Computed values

| Formula | Symmetry | System | Functional | Remark | Result |
|---|---|---|---|---|---|
| Fe₂CoNiGe₈ | Immm, No. 71 | - | GGA-PBEsol | - | DOS near EF (about ±0.4 eV) 0.396 states/eV per atom; degree of spin polarisation around EF 20.29 %; largest local spin magnetic moment μ_spin 0.627 Bohr magnetons |
| W5Co | Cmmm | - | PBEsol+DMFT | - | largest long-lived d-shell local moment in the paramagnetic state 1.031 Bohr magnetons; largest instantaneous d-shell magnetic moment 1.661 Bohr magnetons; quasi-particle mass in units of the bare band mass 2.128 |
| MnPd₃Ni₄ | I4/mmm, No. 139 | - | GGA-PBEsol | - | atomic volume 12.3 Å3/atom |
| Cd₃SiS₂F₆ | P3̄m1, No. 164 | - | HSE06+D3 | - | crystal density 4.330 g/cm³; average nearest-neighbor distance 1.984 Å; a-axis length 7.398 Å; cell length c 4.396 Å; average distance from the Cd site to its 2 nearest neighbors 2.383 Å |
| Ba₅Sr₃Ca₂Zn₂ | I4mm, No. 107 | I4mm order with 47% unlike pairs | HSE | doubtful: it includes the strain energy of another functional's geometry | E − E(Imm2 ordering) -8.207 meV atom⁻¹ |
| NbNiSi3 | Cmmm | - | GGA-PBEsol | - | E_f -0.36 eV atom⁻¹ |
| TiNi₅Cu₂ | I4/mmm, No. 139 | +1.6% biaxial strain in the (001) plane | r2SCAN+rVV10 | doubtful: the average over energy may be far from the value at the Fermi level itself, and can even change the other way | DOS near EF (about ±0.2 eV) 0.670 states/eV per atom |
| Ga₂AsBi | I4̄2d, No. 122 | - | GGA-PBEsol | - | E_f -0.12 eV atom⁻¹ |
| Pb2ZnS2Se | Cmc21 | - | GGA-PBEsol | - | computed bandgap energy 0.83 eV |
| C₄H₆N₂Te₃ | P2₁/c, No. 14 | - | r2SCAN+D4 | - | average electron effective mass 2.63 m₀ |
| HgGaCl₄ | P1̄, No. 2 | at 4 GPa | HSE06+D3 | - | atomic volume 23.4 Å3/atom |
| C₁₂H₁₂F₁₂ | P1̄, No. 2 | - | SevenNet-l3i5 (machine-learned potential) | doubtful: it includes the strain energy of another functional's geometry | E_f -0.87 eV atom⁻¹ |
| WTiSn₂Te₈ | C2/m, No. 12 | - | HSE | doubtful: it includes the strain energy of another functional's geometry | E_f -0.21 eV atom⁻¹ |
| Na3AsS4 | I-42m | - | GGA-PBEsol | - | E_f -0.70 eV atom⁻¹ |
| CaMgV₄O₁₀ | Amm2, No. 38 | - | GGA-PBEsol | - | largest local spin magnetic moment μ_spin 0.748 Bohr magnetons |
| Hf3Si3N8 | C2 | - | GW (G0W0@r2SCAN) | - | computed min. direct gap 2.925 eV |
| CaPdPO₆ | P312, No. 149 | -1.2% biaxial strain in the (0001) plane | r²SCAN | - | strain-induced change in total energy 3.783 meV atom⁻¹; average in-plane normal stress (+ tensile, − compressive) -4.445 GPa |
| SrPdSb₃ | I4mm, No. 107 | - | r²SCAN | - | DOS near EF (about ±0.2 eV) 0.386 states/eV per atom; shear modulus (VRH average) 12.80 GPa; E_VRH 35.91 GPa; elastic stiffness coefficient c11 79.77 GPa; elastic stiffness coefficient c12 65.62 GPa; elastic stiffness coefficient c13 43.62 GPa |
| wolframite indium tantalate | P2/c, No. 13 | - | vdW-DF3-opt2 | - | average electron effective mass 1.02 m₀ |
| Sc₂GaF₉ | P3̄m1, No. 164 | -3.6% uniaxial strain along [0001] | HSE | doubtful: differences from other cells or methods may come from unequal k-meshes, smearings or other settings | average electron effective mass 3.52 m₀ |
| PtPd2Ni4 | R3m | spins alternating (11-20) planes | GGA-PBEsol | - | crystal density 12.23 g/cm³; average nearest-neighbor distance 2.535 Å |
| TiVRh | P2/c | at 10 GPa | PET-MAD-S 1.6 (machine-learned potential) | - | atomic volume 13.6 Å3/atom |
| Zn₂Ge₃O₈ | C2/m, No. 12 | - | GGA-PBEsol | without LO-TO splitting | highest Γ-point phonon frequency 742 cm-1 |
| HfZrMoSe6 | R3 | - | optB88-vdW | - | total magnetic moment per atom 0.21 μB per atom |